DFT results

DD-PBE0 on HSE06 geometries run on β-Si3N4 [P63/m], N_{i} center, charge +2, spin 1/2, about Cs symmetry, nucleus: N with 3 Si at 1.67 to 1.73 Å, 3.67 Å from the atom with the most spin finished: isotropic ¹⁴N hyperfine coupling a = 3.90 MHz, axial ¹⁴N hyperfine coupling b (A∥ = a + 2b) = 1.34 MHz, quadrupole coupling eQVzz/h of ¹⁴N = -2.15 MHz, net spin on the atom (in its Voronoi cell) = 0.022 electrons
rev-vdW-DF2 run on Sb_Al defect in the topmost plane of the Al-terminated (110) surface of Al3Ta finished: height of Sb above the clean surface's top atoms = 0.48 Å, displacement of Sb from the lattice site = 0.48 Å, distance from Sb to the nearest Al = 2.83 Å, distance from Sb to the nearest Ta = 3.10 Å, Bader charge of Sb = -0.89 e, largest displacement of a host atom = 0.08 Å
r2SCAN-D4//ωB97X-D3(BJ) run on gas-phase ion-pair formation e⁻ + SbHMe → SbMe⁺ + H⁻ + e⁻ (remark: not checked against measurements) finished: thermochemical threshold energy at 0 K = 9.99 eV
r2SCAN+rVV10//rev-vdW-DF2 run on Si2H6_ad → SiH3SiH2_ad + H_ad on TiSi2(021) (C49 phase, Si termination, axes b > c > a) (remark: the same calculation in rev-vdW-DF2 missed its lab check) finished: activation barrier from the adsorbed reactant = 0.04 eV, energy of the transition state relative to the gas-phase reactant = -0.30 eV
DFT (PBEsol) run on ScAgGe [P-62m], structure optimized with r2SCAN finished: ballistic conductance per area (across the (0001) plane) = 0.139 ×10¹⁵ S/m², ballistic conductance per area (across the (10-10) plane) = 0.0786 ×10¹⁵ S/m², ballistic conductance per area (across the (11-20) plane) = 0.0774 ×10¹⁵ S/m², ballistic conductance per area (across the (10-11) plane) = 0.127 ×10¹⁵ S/m²
r2SCAN+rVV10 run on free-standing (100) slab of polar orthorhombic (Pca21) Hf0.5Zr0.5O2 with 6 cation layers, polar axis along c, alternating Hf/Zr layers, 2 extra O per 26 Å² on each face, bound as peroxide (remark: not checked against measurements) finished: mean cation Bader charge in cation layer 1 (counted from the polarization's positive face) = 2.60 e, mean cation Bader charge in cation layer 2 (counted from the polarization's positive face) = 2.67 e, mean cation Bader charge in cation layer 3 (counted from the polarization's positive face) = 2.67 e, mean cation Bader charge in cation layer 4 (counted from the polarization's positive face) = 2.67 e, mean cation Bader charge in cation layer 5 (counted from the polarization's positive face) = 2.67 e, mean cation Bader charge in cation layer 6 (counted from the polarization's positive face) = 2.60 e
r2SCAN meta-GGA run on SnO2 (P42/mnm) with Ge on 3.12% of the Sn sites (8.6×10²⁰ cm⁻³), periodic array of neutral dopants, at the undoped r2SCAN lattice, site symmetry mmm (remark: not checked against measurements) finished: mean nearest-neighbor distance of Ge = 1.942 Å, shortest nearest-neighbor distance of Ge = 1.936 Å, longest nearest-neighbor distance of Ge = 1.954 Å, displacement of Ge from the lattice site = 0.00 Å, mean nearest-neighbor distance of the replaced atom in the undoped host = 2.064 Å
HSE06 on r2SCAN geometries run on amorphous In-Ga-Zn oxide (In:Ga:Zn = 1:3:6), O atom (bonded to 2 In, 1 Ga and 1 Zn; 2.57 Å from the defect) at an O vacancy holding one H (charge +1; as H on metal; the missing O was bonded to 2 In, 1 Ga and 1 Zn; nearest metals In at 1.8 Å, Zn at 2.2 Å, Ga at 2.2 Å, In at 2.5 Å and Zn at 3.4 Å) (remark: such values missed their lab check; a learned potential made the glass; includes a lasting rearrangement of the glass) finished: quadrupole coupling C_Q of ¹⁷O = -2.84 MHz
HSE06 (partly with r2SCAN force constants) + T-matrix and Boltzmann transport run on B4 ZnO, Hf_{Zn} center, charge state +2, free-carrier scattering neglected, defect concentration 1 × 10²⁰ cm⁻³ (remark: the same calculation in r2SCAN missed its lab check on dopants that give free carriers; the change in the bonds probably reaches beyond the atoms calculated; the longest shear waves are probably too slow) finished: mean phonon-defect scattering rate from the mass change alone (0.5 THz) = 0.035 ns⁻¹, mean phonon-defect scattering rate from the mass change alone (1 THz) = 0.65 ns⁻¹
rev-vdW-DF2 run on the reaction CH2CHC(O)CHCCHC* + O* → CHCHC(O)CHCCHC* + OH* on Ru(0001) (remark: this method missed its lab check) finished: activation barrier from the separately adsorbed reactants = 1.58 eV
ωB97M-V//PBE0-D3(BJ) run on gas-phase reaction In(hfac) → In + hfac, hfac: hexafluoroacetylacetonato (remark: not checked against measurements; spin-orbit coupling is treated only roughly) finished: bond dissociation enthalpy at 298 K = 409.0 kJ/mol, Gibbs energy of reaction at 298 K and 1 bar = 366 kJ/mol, Gibbs energy of reaction at 500 K and 1 bar = 336 kJ/mol, Gibbs energy of reaction at 700 K and 1 bar = 305 kJ/mol
r2SCAN+rVV10 run on orthorhombic (Pca2_1) Hf0.5Zr0.5O2(111) ferroelectric capacitor with Mo-terminated MoN(0001) electrodes at zero bias, monodomain ordered-alloy ferroelectric 6 cation layers thick, NiAs-type MoN constrained to its in-plane lattice, abrupt interfaces, polarization with respect to Fm-3m fluorite (remark: not checked against measurements) finished: mean out-of-plane polar cation-anion offset in the bulk = 0.17 Å
DFT-LDA run on Sc-doped rutile TiO2 with 2 Sc replacing Ti and 1 O vacancy per 8 formula units, lowest arrangement found, (110) film clamped to the lattice of RuO2, space group Imm2, the ideal rutile cell's axes a ≤ b, single domain at 0 K and fixed strain (remark: the same calculation in r2SCAN+rVV10 missed its lab check; for one orientation of the dopants; undoped rutile TiO2 comes out much too soft) finished: permittivity between fields of ±1 MV/cm (normal to the film) = 19.1, polarization induced by 1 MV/cm (normal to the film, in the stiffer sense) = 1.58 μC/cm², energy density stored at 1 MV/cm (normal to the film, in the stiffer sense) = 0.79 J/cm³
HSE06 on r2SCAN geometries run on amorphous InGaZnO_x (In/Ga/Zn molar ratio 1/2/1), O atom (bonded to 2 Ga and 1 Zn; to 1 In and 2 Ga without the defect; 2.58 Å from the defect) at an O vacancy (charge +2; the missing O was bonded to 2 Ga and 1 Zn; nearest metals Zn at 2.2 Å, Ga at 2.3 Å, Ga at 2.6 Å, Zn at 3.3 Å and Zn at 3.5 Å) (remark: such values missed their lab check; a learned potential made the glass) finished: quadrupole coupling C_Q of ¹⁷O = 4.70 MHz
r2SCAN ΔSCF run on amorphous InGaZnO_x (In/Ga/Zn molar ratio 5/1/6), metal atom (of those within 4 Å) whose 1s level changes most at an O vacancy (charge +2) (remark: not checked against measurements; a learned potential made the glass; some sites include a lasting rearrangement of the glass) finished: scatter (1σ) of the core-level Zn 2p binding-energy shift (over 8 sites where that is Zn) = 0.39 eV
HSE06 hybrid DFT run on 3C-SiC, Ir_{C} center finished: highest stable charge = 1 e, lowest stable charge = 0.00 e
B2GP-PLYP-D3(BJ)//ωB97X-D3(BJ) run on gas-phase dissociative electron attachment e⁻ + MoCp2Me2 → MoCpMe2 + Cp⁻ (remark: not checked against measurements; a ground state's spin is unsure) finished: thermochemical threshold energy at 0 K = 2.37 eV
ωB97X-D3(BJ) run on reactant complex of the gas-phase reaction Al(CH3CH(CH3)O)(CH3)2 + Si(O)(OSiH3)3 → Al(CH3CH(CH2)O)(CH3)2 + Si(OH)(OSiH3)3, doublet; second reactant: a molecular model of a non-bridging oxygen, which is an Si-O radical; surface modeled: silica finished: C-H distance (bond that the reaction breaks) = 1.10 Å, C-H Mayer bond order (bond that the reaction breaks) = 0.96, O-H distance (bond that the reaction forms) = 4.08 Å, O-H Mayer bond order (bond that the reaction forms) = 0.00
r2SCAN-D4//ωB97X-D3(BJ) run on gas-phase dissociation SnEtCl → SnCl + C2H5 (remark: not checked against measurements) finished: bond dissociation energy at 0 K = 1.94 eV
DFT (PBEsol) run on Rh [Fm-3m], Cr solute substituting for Rh at the 60° dislocation with Burgers vector 1/2⟨110⟩, 1/2⟨110⟩(111) slip system, dislocation line along ⟨110⟩, one defect every 8.0 Å along the dislocation finished: distance from Cr to its nearest atom (in the bulk) = 2.63 Å, Löwdin charge of Cr (in the bulk) = 0.39 e, Hirshfeld moment of Cr (in the bulk) = 0.69 μB
RPBE on rev-vdW-DF2 geometries run on Y/1H-NbS2 monolayer with one upper-face S monovacancy (one Y atom, no substrate) (remark: not checked against measurements) finished: barrier to pass through the sheet from where it lands (from above) = 2.69 eV, barrier to pass through the sheet from where it lands (from below) = 2.91 eV
r2SCAN+rVV10 run on O/Cu(100) with 15.8 O atoms nm⁻² adsorbed on the originally clean surface, removal of one surface atom as CuO(g), cell area 1.01 nm² (remark: not checked against measurements; a rebuilt layer, which a real surface needn't reach; an upper bound; r2SCAN+rVV10's magnetism here may be an artefact) finished: removal energy (at the easiest site found, with any ligands taken from the surface) = 5.31 eV
DFT (PBEsol) run on HfO2 in the polar orthorhombic Pca2_1 phase, film orientation (101), biaxial strain ε = -2% (remark: not checked against measurements) finished: mean static permittivity (at fixed strain) = 21.2, static permittivity normal to the film (at fixed strain) = 21.8, mean optical permittivity = 5.15, static permittivity along the long axis a (at fixed strain) = 19.4, static permittivity along b (at fixed strain) = 22.3, static permittivity along the polar axis c (at fixed strain) = 22.0
rev-vdW-DF2 run on reaction Ni(CH3N(CH3)CH2C(CH3)O)* → Ni* + CH3N(CH3)CH2C(CH3)O* on Ni/Si-terminated NiSi(111) (remark: the barrier may be too low, as DFT didn't follow the whole path) finished: Ni-N distance in the transition state (breaking bond) = 3.01 Å, magnitude of the transition state's imaginary frequency (rigid slab) = 19 cm-1, net Bader charge on the adsorbate in the transition state = -1.61 e, zero-point correction to the forward barrier = -0.05 eV
r2SCAN+rVV10 run on boron-doped zinc blende Ga0.75Sc0.25N, 2.08 at.% on the cation sublattice, fully relaxed, single Ga35Sc12BN48 SQS finished: volume per cation site = 23.77 Å³
r2SCAN meta-GGA run on amorphous InGaZnO_x (In/Ga/Zn molar ratio 1/1/2), O atom (bonded to 1 In, 1 Ga and 1 Zn; 3.10 Å from the defect) at an O vacancy (charge +2; the missing O was bonded to 1 Ga and 2 Zn; nearest metals Zn at 1.9 Å, Zn at 2.1 Å, Ga at 2.6 Å, Ga at 3.1 Å and Zn at 3.2 Å) (remark: not checked against measurements; a learned potential made the glass; without the cell's charged background, about 0.2 eV higher per unit of positive charge; with the core hole its sign may differ) finished: initial-state O 1s binding-energy shift (relative to its element's mean in the defect-free film) = -0.25 eV, initial-state O 1s binding-energy shift (relative to the same atom without the defect) = 0.23 eV
PBEsol with spin–orbit coupling + Landauer transport run on asymmetric 43.2° grain boundary (5 -8 4)/(-10 -2 1) (Σ35) in fluorite PtAl2 (remark: the same calculation in r2SCAN missed its lab check on pure metals' clean boundaries; may depend on the cell's size) finished: specific resistance = 0.951 fΩ m², mean electron reflection probability (incident from the (5 -8 4) grain) = 45.8 %, mean electron reflection probability (incident from the (-10 -2 1) grain) = 45.0 %, Landauer conductance per area = 0.4773 ×10¹⁵ S/m²
ωB97X-D3(BJ) run on gaseous PdH⁺, singlet, cation of: palladium monohydride finished: Pd-H distance = 1.458 Å
ωB97M(2)//PBE0-D3(BJ) run on gas-phase reaction SiCl2(PMe3) → SiCl2 + PMe3 (remark: not checked against measurements) finished: bond dissociation enthalpy at 298 K = 102.0 kJ/mol
HSE06 ΔSCF on r2SCAN geometries run on non-crystalline InGaZnO4 formed by cooling at 3 kelvin per picosecond, Zn atom (neighbours O at 1.85, 1.94, 2.06 and 2.08 Å; nearest metal In at 2.98 Å), pristine structure from quench run 7 (remark: not checked against measurements; a learned potential made the glass) finished: core-level Zn 2p binding-energy shift (relative to its element's mean in the defect-free film) = 0.34 eV
HSE06 ΔSCF run on a-HfO2-coated a-InGa3Zn2O8, O atom (bonded to 2 Ga at 1.93 to 2.00 Å, 1 Zn at 1.97 Å and 1 In at 2.36 Å; 2.4 Å from the defect's centre; 4.7 Å into the amorphous InGa3Zn2O8 from the interface) at an O vacancy (charge 0; 4.1 Å into the amorphous InGa3Zn2O8 from the interface) in a stack (remark: atoms' shifts narrowly missed their lab check; one small model of the interface; includes a wider rearrangement of the stack) finished: core-level O 1s binding-energy shift (relative to the same atom without the defect) = 0.13 eV
r2SCAN+rVV10//rev-vdW-DF2 run on surface decomposition of SiI2* to SiI* + I* on the Si termination of NbSi2(10-12) (remark: the same calculation in rev-vdW-DF2 missed its lab check; the surface itself rearranges) finished: activation barrier from the adsorbed reactant = 0.26 eV